Relaxed structures from a DFT study of chd adsorbed on Ru(0001) precovered with 5.9 CH3 per nm²

They can include metastable forms and reference structures, such as a clean host or a free molecule. Learned potentials proposed many of the starting structures, and made any amorphous part.

A slab (C12H26Ru64), relaxed in rev-vdW-DF2 with the first 32 atoms held:
102
Lattice="10.8425 0 0 -5.4212 9.3898 0 0 0 25" pbc="T T F"
Ru 0 1.565 6
Ru 2.711 1.565 6
Ru 5.421 1.565 6
Ru 8.132 1.565 6
Ru -1.355 3.912 6
Ru 1.355 3.912 6
Ru 4.066 3.912 6
Ru 6.777 3.912 6
Ru -2.711 6.26 6
Ru 0 6.26 6
Ru 2.711 6.26 6
Ru 5.421 6.26 6
Ru -4.066 8.607 6
Ru -1.355 8.607 6
Ru 1.355 8.607 6
Ru 4.066 8.607 6
Ru 1.355 0.783 8.138
Ru 4.066 0.783 8.138
Ru 6.777 0.783 8.138
Ru 9.487 0.783 8.138
Ru 0 3.13 8.138
Ru 2.711 3.13 8.138
Ru 5.421 3.13 8.138
Ru 8.132 3.13 8.138
Ru -1.355 5.477 8.138
Ru 1.355 5.477 8.138
Ru 4.066 5.477 8.138
Ru 6.777 5.477 8.138
Ru -2.711 7.825 8.138
Ru 0 7.825 8.138
Ru 2.711 7.825 8.138
Ru 5.421 7.825 8.138
Ru 1.358 3.912 10.243
Ru 2.72 6.275 10.246
Ru 4.085 8.604 10.243
Ru 0.017 1.548 10.285
Ru 2.706 1.556 10.262
Ru 5.42 1.555 10.252
Ru 8.135 1.57 10.292
Ru -1.355 3.91 10.265
Ru 4.061 3.905 10.257
Ru 6.798 3.905 10.26
Ru -2.695 6.249 10.274
Ru -0.002 6.252 10.265
Ru 5.416 6.276 10.269
Ru -4.058 8.6 10.265
Ru -1.36 8.605 10.278
Ru 1.381 8.607 10.271
Ru 4.132 0.805 12.333
Ru 6.75 0.82 12.322
Ru 9.484 0.761 12.316
Ru 0.027 3.146 12.323
Ru 2.687 3.145 12.321
Ru 5.413 3.188 12.294
Ru 1.367 5.423 12.3
Ru 4.083 5.456 12.31
Ru 6.75 5.451 12.295
Ru -2.704 7.842 12.322
Ru 0.048 7.82 12.306
Ru 2.662 7.815 12.342
Ru 8.145 3.118 12.38
Ru -1.373 5.519 12.379
Ru 1.399 0.789 12.461
Ru 5.416 7.803 12.457
C 1.404 4.005 14.048
C 5.275 4.616 14.057
H 9.329 0.737 14.247
C 4.965 0.865 14.323
C 1.644 7.737 14.251
C -3.569 8.882 14.335
H 6.074 0.976 14.446
H 0.51 3.448 14.425
H 4.374 5.166 14.445
H 0.526 7.643 14.354
C 8.121 2.938 14.53
H 2.302 3.474 14.457
H 5.233 3.607 14.522
H 1.378 4.995 14.549
H 6.164 5.111 14.494
C -1.491 5.876 14.504
C 6.282 7.823 14.485
H -2.518 8.607 14.516
C 1.464 0.849 14.642
C 4.897 8.134 14.595
H 4.539 1.735 14.849
H -1.29 6.908 14.829
H 2.034 6.873 14.812
H 6.655 6.86 14.831
H 1.892 8.66 14.795
H 7.725 1.983 14.902
H -1.7 3.057 14.916
H -2.475 5.591 14.898
H -0.712 9.344 14.888
C 9.904 0.136 15.023
H 2.288 1.497 14.953
H 7.513 3.74 14.964
H -0.744 5.226 14.985
H 4.255 7.333 14.966
C 0.232 0.975 15.512
H -0.077 2.022 15.637
H 9.135 0.062 15.812
H 0.507 0.619 16.527

A slab (C12H26Ru64), relaxed in rev-vdW-DF2 with the first 32 atoms held:
102
Lattice="10.8425 0 0 -5.4212 9.3898 0 0 0 25" pbc="T T F"
Ru 0 1.565 6
Ru 2.711 1.565 6
Ru 5.421 1.565 6
Ru 8.132 1.565 6
Ru -1.355 3.912 6
Ru 1.355 3.912 6
Ru 4.066 3.912 6
Ru 6.777 3.912 6
Ru -2.711 6.26 6
Ru 0 6.26 6
Ru 2.711 6.26 6
Ru 5.421 6.26 6
Ru -4.066 8.607 6
Ru -1.355 8.607 6
Ru 1.355 8.607 6
Ru 4.066 8.607 6
Ru 1.355 0.783 8.138
Ru 4.066 0.783 8.138
Ru 6.777 0.783 8.138
Ru 9.487 0.783 8.138
Ru 0 3.13 8.138
Ru 2.711 3.13 8.138
Ru 5.421 3.13 8.138
Ru 8.132 3.13 8.138
Ru -1.355 5.477 8.138
Ru 1.355 5.477 8.138
Ru 4.066 5.477 8.138
Ru 6.777 5.477 8.138
Ru -2.711 7.825 8.138
Ru 0 7.825 8.138
Ru 2.711 7.825 8.138
Ru 5.421 7.825 8.138
Ru 6.789 3.915 10.248
Ru 0.006 1.572 10.258
Ru 2.715 1.561 10.262
Ru 5.438 1.566 10.25
Ru 8.142 1.584 10.274
Ru -1.354 3.909 10.288
Ru 1.362 3.91 10.283
Ru 4.089 3.893 10.27
Ru -2.706 6.244 10.251
Ru 2.708 6.246 10.252
Ru -0.004 6.253 10.262
Ru 5.431 6.26 10.282
Ru -4.075 8.604 10.264
Ru -1.334 8.585 10.261
Ru 1.348 8.589 10.264
Ru 4.095 8.602 10.259
Ru 4.045 0.738 12.292
Ru 1.393 0.763 12.324
Ru 6.817 0.757 12.309
Ru 9.48 0.762 12.316
Ru 0.007 3.106 12.333
Ru 2.733 3.125 12.304
Ru 5.375 3.081 12.345
Ru 1.433 5.486 12.342
Ru 4.042 5.48 12.314
Ru 6.796 5.452 12.316
Ru -2.714 7.855 12.299
Ru 2.725 7.881 12.294
Ru -1.291 5.455 12.446
Ru 0.018 7.84 12.39
Ru 5.443 7.776 12.384
Ru 8.109 3.131 12.451
C 2.649 0.064 14.038
C 2.802 9.331 14.009
H 0.171 2.921 14.23
C 2.569 5.372 14.201
H 9.164 0.465 14.341
H 3.703 5.423 14.298
H 1.744 0.624 14.416
C 4.66 2.884 14.374
C 7.74 4.484 14.354
H 7.377 0.497 14.468
H 3.522 0.554 14.511
H 3.561 2.802 14.541
H 6.704 4.839 14.518
C -2.033 5.455 14.509
C 5.484 7.611 14.536
C 0.025 8.12 14.527
H 2.843 8.34 14.508
H -2.85 8.44 14.484
C 8.029 3.095 14.631
C -0.677 5.02 14.565
H 2.315 4.453 14.753
H 2.225 6.242 14.78
H -2.306 6.454 14.848
H 0.073 9.18 14.819
H 5.099 1.994 14.853
H 7.161 2.501 14.929
H 4.981 3.781 14.931
H 0.04 5.76 14.909
H 6.342 7.029 14.907
H 4.576 7.152 14.948
C -0.362 3.602 14.989
H 0.895 7.623 14.979
H -0.881 7.707 14.986
H 5.566 8.628 14.95
C -1.591 2.866 15.498
H 9.467 1.797 15.633
H 0.421 3.634 15.769
H -1.825 3.258 16.51

A slab (C12H26Ru64), relaxed in rev-vdW-DF2 with the first 32 atoms held:
102
Lattice="10.8425 0 0 -5.4212 9.3898 0 0 0 25" pbc="T T F"
Ru 0 1.565 6
Ru 2.711 1.565 6
Ru 5.421 1.565 6
Ru 8.132 1.565 6
Ru -1.355 3.912 6
Ru 1.355 3.912 6
Ru 4.066 3.912 6
Ru 6.777 3.912 6
Ru -2.711 6.26 6
Ru 0 6.26 6
Ru 2.711 6.26 6
Ru 5.421 6.26 6
Ru -4.066 8.607 6
Ru -1.355 8.607 6
Ru 1.355 8.607 6
Ru 4.066 8.607 6
Ru 1.355 0.783 8.138
Ru 4.066 0.783 8.138
Ru 6.777 0.783 8.138
Ru 9.487 0.783 8.138
Ru 0 3.13 8.138
Ru 2.711 3.13 8.138
Ru 5.421 3.13 8.138
Ru 8.132 3.13 8.138
Ru -1.355 5.477 8.138
Ru 1.355 5.477 8.138
Ru 4.066 5.477 8.138
Ru 6.777 5.477 8.138
Ru -2.711 7.825 8.138
Ru 0 7.825 8.138
Ru 2.711 7.825 8.138
Ru 5.421 7.825 8.138
Ru 6.773 3.904 10.246
Ru -2.707 6.257 10.238
Ru 0.01 6.258 10.248
Ru 0.013 1.557 10.256
Ru 2.703 1.565 10.266
Ru 5.433 1.552 10.279
Ru 8.117 1.554 10.263
Ru -1.357 3.915 10.259
Ru 1.374 3.901 10.259
Ru 4.063 3.897 10.276
Ru 2.717 6.268 10.276
Ru 5.433 6.28 10.277
Ru -4.06 8.6 10.258
Ru -1.35 8.601 10.269
Ru 1.37 8.609 10.274
Ru 4.065 8.596 10.273
Ru 4.051 0.794 12.317
Ru 9.461 0.813 12.303
Ru -0.038 3.111 12.307
Ru 5.436 3.142 12.317
Ru 8.173 3.113 12.312
Ru 6.75 5.422 12.307
Ru -1.336 5.487 12.309
Ru 1.303 5.48 12.321
Ru 4.105 5.481 12.311
Ru -2.703 7.772 12.349
Ru 0.014 7.789 12.329
Ru 1.378 0.802 12.363
Ru 6.742 0.776 12.396
Ru 2.688 3.19 12.364
Ru 2.735 7.808 12.398
Ru 5.497 7.845 12.41
C -1.416 2.52 14.067
C 5.669 4.602 14.089
C -0.032 6.149 14.051
H 3.665 0.788 14.297
H 5.561 3.53 14.407
H -0.956 5.646 14.441
H -0.069 7.196 14.439
C 1.456 0.764 14.523
C 6.428 0.844 14.53
H 9.394 1.519 14.537
H -0.538 3.064 14.492
H 8.526 3.067 14.459
C 2.609 3.746 14.454
H 4.812 5.138 14.539
C -3.039 7.486 14.492
C 2.886 7.651 14.537
C 6.335 7.709 14.489
C -4.919 9.066 14.534
H 6.587 4.949 14.605
H 0.817 5.65 14.558
H 2.806 4.803 14.692
H -2.797 6.448 14.759
H 5.702 1.595 14.873
H 1.03 1.7 14.883
H 1.636 3.496 14.899
H 3.643 6.931 14.881
H 0.676 9.256 14.906
H 4.903 9.268 14.853
C 2.857 0.504 15.049
H 7.397 1.071 14.998
H 3.389 3.149 14.95
H 5.68 6.981 14.976
H 1.925 7.359 14.978
H 3.14 8.634 14.954
C -2.347 8.449 15.452
H -1.273 8.237 15.556
H 3.082 1.188 15.886
H -2.79 8.301 16.46

A slab (C12H26Ru64), relaxed in rev-vdW-DF2 with the first 32 atoms held:
102
Lattice="10.8425 0 0 -5.4212 9.3898 0 0 0 25" pbc="T T F"
Ru 0 1.565 6
Ru 2.711 1.565 6
Ru 5.421 1.565 6
Ru 8.132 1.565 6
Ru -1.355 3.912 6
Ru 1.355 3.912 6
Ru 4.066 3.912 6
Ru 6.777 3.912 6
Ru -2.711 6.26 6
Ru 0 6.26 6
Ru 2.711 6.26 6
Ru 5.421 6.26 6
Ru -4.066 8.607 6
Ru -1.355 8.607 6
Ru 1.355 8.607 6
Ru 4.066 8.607 6
Ru 1.355 0.783 8.138
Ru 4.066 0.783 8.138
Ru 6.777 0.783 8.138
Ru 9.487 0.783 8.138
Ru 0 3.13 8.138
Ru 2.711 3.13 8.138
Ru 5.421 3.13 8.138
Ru 8.132 3.13 8.138
Ru -1.355 5.477 8.138
Ru 1.355 5.477 8.138
Ru 4.066 5.477 8.138
Ru 6.777 5.477 8.138
Ru -2.711 7.825 8.138
Ru 0 7.825 8.138
Ru 2.711 7.825 8.138
Ru 5.421 7.825 8.138
Ru 5.438 1.572 10.249
Ru 6.791 3.917 10.243
Ru -1.34 8.602 10.241
Ru 0.017 1.558 10.286
Ru 2.712 1.552 10.269
Ru 8.138 1.584 10.276
Ru -1.358 3.914 10.289
Ru 1.359 3.914 10.277
Ru 4.088 3.902 10.271
Ru -2.711 6.247 10.252
Ru 0 6.248 10.257
Ru 2.709 6.245 10.252
Ru 5.424 6.261 10.284
Ru -4.07 8.607 10.265
Ru 1.362 8.594 10.255
Ru 4.092 8.601 10.259
Ru 4.097 0.715 12.306
Ru 6.81 0.75 12.308
Ru 9.471 0.759 12.324
Ru 0.002 3.121 12.324
Ru 2.73 3.112 12.293
Ru 5.378 3.092 12.34
Ru 6.792 5.446 12.311
Ru 1.426 5.482 12.339
Ru 4.034 5.487 12.321
Ru -2.673 7.846 12.294
Ru -0.01 7.838 12.32
Ru 2.718 7.874 12.298
Ru 1.375 0.786 12.38
Ru 8.124 3.131 12.449
Ru 5.461 7.782 12.382
Ru -1.303 5.469 12.453
C 2.662 9.285 14.041
C -1.136 8.696 14.096
H 0.227 3.224 14.241
C 2.536 5.343 14.211
H 3.651 5.522 14.323
H 8.978 0.441 14.432
C 4.743 2.901 14.395
C 7.69 4.454 14.358
H 4.349 0.317 14.549
H 7.186 0.412 14.467
C 1.443 1.035 14.52
H 6.638 4.728 14.537
C -2.166 5.506 14.505
C 5.612 7.492 14.516
H -0.241 8.139 14.481
H -2.031 8.219 14.536
H 2.688 8.275 14.515
H 3.678 2.663 14.578
C 8.086 3.089 14.623
C -0.78 5.196 14.603
H 2.365 4.394 14.741
H 2.095 6.165 14.8
H -2.536 6.479 14.82
H 0.434 0.893 14.929
H 1.812 2.014 14.859
H 5.317 2.1 14.886
H 7.268 2.434 14.93
H 4.939 3.847 14.926
H 5.385 6.476 14.87
H -4.232 7.761 14.887
H 2.092 0.27 14.961
C -0.362 3.805 15.022
H -0.135 5.998 14.965
H 4.895 8.18 14.99
C -1.527 2.95 15.493
H 9.63 1.902 15.596
H 0.406 3.875 15.813
H -1.806 3.284 16.515

A slab (C12H26Ru64), relaxed in rev-vdW-DF2 with the first 32 atoms held:
102
Lattice="10.8425 0 0 -5.4212 9.3898 0 0 0 25" pbc="T T F"
Ru 0 1.565 6
Ru 2.711 1.565 6
Ru 5.421 1.565 6
Ru 8.132 1.565 6
Ru -1.355 3.912 6
Ru 1.355 3.912 6
Ru 4.066 3.912 6
Ru 6.777 3.912 6
Ru -2.711 6.26 6
Ru 0 6.26 6
Ru 2.711 6.26 6
Ru 5.421 6.26 6
Ru -4.066 8.607 6
Ru -1.355 8.607 6
Ru 1.355 8.607 6
Ru 4.066 8.607 6
Ru 1.355 0.783 8.138
Ru 4.066 0.783 8.138
Ru 6.777 0.783 8.138
Ru 9.487 0.783 8.138
Ru 0 3.13 8.138
Ru 2.711 3.13 8.138
Ru 5.421 3.13 8.138
Ru 8.132 3.13 8.138
Ru -1.355 5.477 8.138
Ru 1.355 5.477 8.138
Ru 4.066 5.477 8.138
Ru 6.777 5.477 8.138
Ru -2.711 7.825 8.138
Ru 0 7.825 8.138
Ru 2.711 7.825 8.138
Ru 5.421 7.825 8.138
Ru 6.79 3.914 10.241
Ru -2.707 6.244 10.244
Ru 0.019 1.56 10.281
Ru 2.712 1.553 10.28
Ru 5.436 1.57 10.255
Ru 8.141 1.587 10.276
Ru -1.357 3.913 10.288
Ru 1.364 3.913 10.278
Ru 4.088 3.9 10.274
Ru 0.001 6.247 10.25
Ru 2.709 6.248 10.253
Ru 5.422 6.262 10.279
Ru -4.073 8.612 10.265
Ru -1.334 8.59 10.258
Ru 1.357 8.591 10.256
Ru 4.09 8.603 10.256
Ru 4.093 0.715 12.309
Ru 6.823 0.763 12.303
Ru 9.478 0.761 12.322
Ru 0.006 3.122 12.323
Ru 2.731 3.12 12.301
Ru 5.383 3.098 12.345
Ru 6.796 5.447 12.3
Ru 1.427 5.491 12.339
Ru 4.036 5.491 12.32
Ru -2.71 7.817 12.276
Ru -0.024 7.86 12.341
Ru 2.718 7.88 12.302
Ru 1.38 0.788 12.378
Ru 8.13 3.141 12.45
Ru -1.294 5.479 12.443
Ru 5.457 7.784 12.379
C 2.718 9.317 14.032
H 0.259 3.262 14.238
C 2.544 5.375 14.212
C -0.704 8.704 14.229
H 4.396 0.39 14.346
H 3.66 5.551 14.321
H 9.055 0.452 14.414
C 4.77 2.949 14.406
C 7.719 4.5 14.352
H 7.268 0.478 14.46
C 1.539 1.002 14.516
H 6.667 4.777 14.526
C -2.134 5.553 14.491
C 5.649 7.499 14.509
H 2.724 8.31 14.513
H 3.704 2.726 14.598
C 8.108 3.134 14.624
C -0.75 5.236 14.593
H 2.371 4.431 14.75
H -1.502 8.132 14.726
H 2.107 6.204 14.793
H -2.502 6.536 14.785
H 2.231 0.251 14.922
H 0.545 0.819 14.949
H 1.882 1.989 14.858
H 5.336 2.148 14.903
H 7.287 2.487 14.939
H 4.979 3.9 14.922
H -0.102 6.044 14.936
H 5.414 6.488 14.87
H -4.186 7.759 14.865
H 0.204 8.641 14.855
C -0.336 3.845 15.018
H 4.947 8.198 14.991
C -1.5 2.989 15.488
H 9.657 1.939 15.579
H 0.43 3.917 15.811
H -1.775 3.314 16.513
